Calculated properties

At the r2SCAN+U level, Mn2P3O10 (P-1) shows an electron mass (at 20° from [11−1]) of 3.7 m_e, an electron mass (at 9° from [111]) of 13 m_e and an electron mass (at 9° from [1−10]) of 20 m_e.
According to r²SCAN, Ca2AlGeP (P21/m) has an electron mass (along b) of 0.14 m_e, an electron mass (at 5° from the normal to the ab plane) of 0.42 m_e and an electron mass (at 5° from a) of 1.1 m_e.
According to r2SCAN+U, BaSrCoO4 (P2_1/m) has an electron mass (at 12° from c) of 39 m_e.
According to r2SCAN+rVV10, C4H11NO3S (P2_1/c) has an electron mass (along b) of 1.7 m_e, an electron mass (at 18° from [10−1]) of 1.9 m_e and an electron mass (at 9° from [101]) of 2.1 m_e.
At the r2SCAN+rVV10 level, C16H14Cl2N2 (P-1) shows an electron mass (at 18° from [110]) of 2.2 m_e, an electron mass (at 23° from c) of 3.3 m_e and an electron mass (at 26° from the normal to the bc plane) of 7.8 m_e.
At the r²SCAN level, NaZnO (C2/m) shows an electron mass (along b) of 0.24 m_e, an electron mass (along c) of 1.0 m_e and an electron mass (normal to the bc plane) of 4.0 m_e.
At the r²SCAN level, RaSrP6 (Cm) shows an electron mass (at 8° from c) of 0.22 m_e, an electron mass (along b) of 0.24 m_e and an electron mass (at 8° from the normal to the bc plane) of 0.36 m_e.
According to r2SCAN+rVV10, Cs2TiSe2S (P-1) has an electron mass (along a) of 4.8 m_e.